Computed values

1. amorphous SiO₂ with 4.1×10¹⁴ OH/cm², reaction [C2H3O2]* + WF6 → F* + [C2H3O2]WF5 at a full inhibitor layer of acetic acid (bound by AcOH + OH* → C2H3O2* + H2O; 3.4 per nm²), in-plane cell area 1.45 nm², pressure of the gas 10 Pa: transition-state theory on r2SCAN+rVV10 (remark: not checked against measurements; an unconfirmed saddle; one patch of a glass that a learned potential made; the slab has a lower form; with estimated vibrations) log10 of the net rate per site in s⁻¹, ignoring competing reactions (250 °C) -9.2, log10 of the net rate per site in s⁻¹, ignoring competing reactions (400 °C) -7.4, log10 of the net rate per site in s⁻¹, ignoring competing reactions (550 °C) -6.2
2. clean TiN(100), reaction MoO2Cl2 → MoO2Cl* + Cl* at a full inhibitor layer of thiophene (bound by thiophene → C4H3S* + ½ H2; 3.9 per nm²), less one molecule per cell,, in-plane cell area 1.78 nm², pressure of the gas 10 Pa: transition-state theory on optB88-vdW//r2SCAN+rVV10 (remark: not checked against measurements; its electronic state is in doubt; the inhibitors move aside, over an unknown barrier; the product can fall back, so it assumes a further step that takes 1 s; with estimated vibrations) log10 of the net rate per site in s⁻¹, ignoring competing reactions (250 °C) -3.3, log10 of the net rate per site in s⁻¹, ignoring competing reactions (400 °C) -2.3, log10 of the net rate per site in s⁻¹, ignoring competing reactions (550 °C) -1.7
3. amorphous TiO₂ with 4.1×10¹⁴ OH/cm², reaction MoCl5 → MoCl4* + Cl* at a full inhibitor layer of aniline (bound by aniline + OH* → C6H6N* + H2O; 2.7 per nm²), less one molecule per cell,, in-plane cell area 1.46 nm², pressure of the gas 10 Pa: transition-state theory on optB88-vdW//r2SCAN+rVV10 (remark: not checked against measurements; one patch of a glass that a learned potential made; the product can fall back, so it assumes a further step that takes 1 s; with estimated vibrations) log10 of the net rate per site in s⁻¹, ignoring competing reactions (250 °C) -3.3, log10 of the net rate per site in s⁻¹, ignoring competing reactions (400 °C) -3.9, log10 of the net rate per site in s⁻¹, ignoring competing reactions (550 °C) -5.8
4. bare Mo(110), reaction [C4H7O]* + Hf(NMe2)4 → NMe2* + [C4H7O]Hf(NMe2)3* (Hf(NMe2)4 = tetrakis(dimethylamido)hafnium) at a full inhibitor layer of butanal (bound by butanal → C4H7O* + ½ H2; 5.9 per nm²), less one molecule per cell,, 1.54 nm² cell, gas at 10 Pa: transition-state theory on optB88-vdW//r2SCAN+rVV10 (remark: not checked against measurements; from a constrained structure, not a true saddle; the final products' energy is unknown; with estimated vibrations) log10 of the net rate per site in s⁻¹, ignoring competing reactions (150 °C) -44.5, log10 of the net rate per site in s⁻¹, ignoring competing reactions (250 °C) -37.2, log10 of the net rate per site in s⁻¹, ignoring competing reactions (350 °C) -32.2
5. amorphous Al2O3 with 7.2 OH per nm², reaction O-H* + SiMe2Cl2 → O-SiMe2Cl* + HCl (SiMe2Cl2 = dichlorodimethylsilane), 1.11 nm² cell, gas at 10 Pa: transition-state theory on ωB97M-V//r2SCAN+rVV10 (remark: r2SCAN+rVV10 missed its lab check on sticking probabilities; one patch of a glass that a learned potential made; the adsorbed product is no minimum; the slab has a lower form) log10 of the net rate per site in s⁻¹, ignoring competing reactions (150 °C) 4.4, log10 of the net rate per site in s⁻¹, ignoring competing reactions (250 °C) 4.3, log10 of the net rate per site in s⁻¹, ignoring competing reactions (350 °C) 4.3, log10 of the net rate per site in s⁻¹, ignoring competing reactions (450 °C) 4.2
6. amorphous HfO₂ with 6.7×10¹⁴ OH/cm², reaction Hf(NEtMe)4 → HfC12H32N4(H)* (in which the surface's O-H bond parts, with what it took from the surface in brackets; Hf(NEtMe)4 = tetrakis(ethylmethylamido)hafnium) at a full inhibitor layer of (dimethylamino)trimethylsilane (bound by SiMe3(NMe2) + H* → SiC3H9* + C2H7N; 2.5 per nm²), in-plane cell area 1.19 nm², pressure of the gas 10 Pa: transition-state theory on rev-vdW-DF2//r2SCAN+rVV10 (remark: not checked against measurements; a product has no bond to the surface, and might desorb; an unconfirmed saddle; one patch of a glass that a learned potential made; the product can fall back, so it assumes a further step that takes 1 s; with estimated vibrations) log10 of the net rate per site in s⁻¹, ignoring competing reactions (150 °C) -16.1, log10 of the net rate per site in s⁻¹, ignoring competing reactions (250 °C) -16.9, log10 of the net rate per site in s⁻¹, ignoring competing reactions (350 °C) -17.4
7. hydroxylated rutile SnO2(110), with 4.7 terminal OH and 4.7 bridging OH per nm², reaction SiMe3(NMe2) → SiC5H15N(H)* (in which the surface's O-H bond parts, with what it took from the surface in brackets; SiMe3(NMe2) = (dimethylamino)trimethylsilane), in-plane cell area 1.29 nm², pressure of the gas 10 Pa: transition-state theory on r2SCAN+rVV10 (remark: this method missed its lab check on sticking probabilities; a lower, reacted state exists; no saddle was found; sensitive to the slab's thickness; the product can fall back, so it assumes a further step that takes 1 s; with estimated vibrations) log10 of the net rate per site in s⁻¹, ignoring competing reactions (150 °C) -4.8, log10 of the net rate per site in s⁻¹, ignoring competing reactions (250 °C) -6.8, log10 of the net rate per site in s⁻¹, ignoring competing reactions (350 °C) -8.2, log10 of the net rate per site in s⁻¹, ignoring competing reactions (450 °C) -9.2
8. hydroxylated monoclinic ZrO2(-111), with 4.5 bridging OH per nm², reaction [C4H9S]* + Ru(tmm)(CO)3 → [C4H9S]Ru(tmm)(CO)2* + CO (Ru(tmm)(CO)3 = tricarbonyl(trimethylenemethane)ruthenium) at a full inhibitor layer of butanethiol (bound by BuSH + OH* → C4H9S* + H2O; 3.0 per nm²), less one molecule per cell,, 1.33 nm² cell, gas at 10 Pa: transition-state theory on HSE06-D3(BJ)//r2SCAN+rVV10 (remark: not checked against measurements; an unconfirmed saddle; with estimated vibrations) log10 of the net rate per site in s⁻¹, ignoring competing reactions (150 °C) -9.8, log10 of the net rate per site in s⁻¹, ignoring competing reactions (250 °C) -8.1, log10 of the net rate per site in s⁻¹, ignoring competing reactions (350 °C) -7.0
9. clean Cu(111), reaction CoCp2 → Co(C5H5)* + C5H5* (CoCp2 = bis(cyclopentadienyl)cobalt) at a full inhibitor layer of acetylacetone (enol) (bound by Hacac → C5H7O2* + ½ H2; 2.7 per nm²), less one molecule per cell,, in-plane cell area 1.48 nm², pressure of the gas 10 Pa: transition-state theory on optB88-vdW//r2SCAN+rVV10 (remark: not checked against measurements; an unconfirmed saddle; the inhibitors move aside, over an unknown barrier; with estimated vibrations) log10 of the net rate per site in s⁻¹, ignoring competing reactions (150 °C) -8.6, log10 of the net rate per site in s⁻¹, ignoring competing reactions (250 °C) -6.0, log10 of the net rate per site in s⁻¹, ignoring competing reactions (350 °C) -6.9
10. amorphous WO3 with 4.1 OH per nm² (a model of tungsten's native oxide), reaction O-H* + MoO2Cl2 → O-MoO2Cl* + HCl at a full inhibitor layer of acetic acid (bound by AcOH + OH* → C2H3O2* + H2O; 3.4 per nm²), 1.46 nm² cell, gas at 10 Pa: transition-state theory on optB88-vdW//r2SCAN+rVV10 (remark: not checked against measurements; an unconfirmed saddle; one patch of a glass that a learned potential made; with estimated vibrations) log10 of the net rate per site in s⁻¹, ignoring competing reactions (250 °C) -6.0, log10 of the net rate per site in s⁻¹, ignoring competing reactions (400 °C) -4.8, log10 of the net rate per site in s⁻¹, ignoring competing reactions (550 °C) -4.1
11. bare Ru(0001), reaction Hf(MeCp)2Me(OMe) → Hf(MeCp)2(OMe)* + Me* (Hf(MeCp)2Me(OMe) = methoxo(methyl)bis(methylcyclopentadienyl)hafnium) at a full inhibitor layer of butylphosphonic acid (bound by BuPO3H2 → PC4H10O3* + ½ H2; 5.7 per nm²), less one molecule per cell,, 1.57 nm² cell, gas at 10 Pa: transition-state theory on rev-vdW-DF2//r2SCAN+rVV10 (remark: not checked against measurements; a surface atom is drawn up, over an unknown barrier; from a constrained structure, not a true saddle; its electronic state is in doubt; the final products' energy is unknown; the reference layer relaxed to a lower form; with estimated vibrations) log10 of the net rate per site in s⁻¹, ignoring competing reactions (150 °C) -90.2, log10 of the net rate per site in s⁻¹, ignoring competing reactions (250 °C) -73.8, log10 of the net rate per site in s⁻¹, ignoring competing reactions (350 °C) -62.7
12. OH- and NH-terminated β-Si₃N₄(0001) (6.0 OH/nm², 6.0 NH/nm²), reaction O-[C3H9Si]* + MoCl5 → O-MoCl4* + [C3H9Si]Cl at a full inhibitor layer of (dimethylamino)trimethylsilane (bound by SiMe3(NMe2) + H* → SiC3H9* + C2H7N; 2.0 per nm²), less one molecule per cell,, in-plane cell area 1.50 nm², pressure of the gas 10 Pa: transition-state theory on optB88-vdW//r2SCAN+rVV10 (remark: not checked against measurements; an unconfirmed saddle; the slab has a lower form; with estimated vibrations) log10 of the net rate per site in s⁻¹, ignoring competing reactions (250 °C) -17.3, log10 of the net rate per site in s⁻¹, ignoring competing reactions (400 °C) -13.0, log10 of the net rate per site in s⁻¹, ignoring competing reactions (550 °C) -10.7
13. bare Pt(111), reaction Hf(NMe2)4 → Hf(NMe2)3* + NMe2* (Hf(NMe2)4 = tetrakis(dimethylamido)hafnium), 1.07 nm² cell, gas at 10 Pa: transition-state theory on rev-vdW-DF2//r2SCAN+rVV10 (remark: this method missed its lab check on sticking probabilities; a higher saddle may lie on the way; crowded by its periodic images; its electronic state is in doubt; the product can fall back, so it assumes a further step that takes 1 s; with estimated vibrations) log10 of the net rate per site in s⁻¹, ignoring competing reactions (150 °C) -3.7, log10 of the net rate per site in s⁻¹, ignoring competing reactions (250 °C) -2.7, log10 of the net rate per site in s⁻¹, ignoring competing reactions (350 °C) -2.0, log10 of the net rate per site in s⁻¹, ignoring competing reactions (450 °C) -1.5
14. bare C54-TiSi2(001), reaction Ru(tmm)(CO)3 → Ru(tmm)(CO)2* + CO* (Ru(tmm)(CO)3 = tricarbonyl(trimethylenemethane)ruthenium) at a full inhibitor layer of acetic acid (bound by AcOH → C2H3O2* + H*; 3.2 per nm²), less one molecule per cell,, 1.57 nm² cell, gas at 10 Pa: transition-state theory on rev-vdW-DF2//r2SCAN+rVV10 (remark: not checked against measurements; a spectator ligand has slipped on or left its metal; from a constrained structure, not a true saddle; its electronic state is in doubt; the product can fall back, so it assumes a further step that takes 1 s; the slab has a lower form; with estimated vibrations) log10 of the net rate per site in s⁻¹, ignoring competing reactions (150 °C) -12.9, log10 of the net rate per site in s⁻¹, ignoring competing reactions (250 °C) -13.3, log10 of the net rate per site in s⁻¹, ignoring competing reactions (350 °C) -13.6
15. NiSi(010) (bare, space group Pnma, shortest axis b), reaction BuSH → SBu* + H* (by S-H scission; BuSH = butanethiol), in-plane cell area 1.13 nm², pressure of the gas 10 Pa: transition-state theory on rev-vdW-DF2//r2SCAN+rVV10 (remark: this method missed its lab check on sticking probabilities; assumes that the H is carried off; the slab has a lower form) log10 of the net rate per site in s⁻¹, ignoring competing reactions (150 °C) 4.4, log10 of the net rate per site in s⁻¹, ignoring competing reactions (250 °C) 4.4, log10 of the net rate per site in s⁻¹, ignoring competing reactions (350 °C) 4.3, log10 of the net rate per site in s⁻¹, ignoring competing reactions (450 °C) 4.3
16. clean W(110), reaction Mo(PhEt)2 → C16H19Mo* + H* (by C-H scission; Mo(PhEt)2 = bis(ethylbenzene)molybdenum) at a full inhibitor layer of 3-hexyne (bound by hexyne → C6H9* + ½ H2; 3.4 per nm²), less one molecule per cell,, in-plane cell area 1.48 nm², pressure of the gas 10 Pa: transition-state theory on rev-vdW-DF2//r2SCAN+rVV10 (remark: not checked against measurements; a structure isn't fully relaxed; assumes that the H is carried off; with estimated vibrations) log10 of the net rate per site in s⁻¹, ignoring competing reactions (150 °C) 1.1, log10 of the net rate per site in s⁻¹, ignoring competing reactions (250 °C) 0.3, log10 of the net rate per site in s⁻¹, ignoring competing reactions (350 °C) -0.2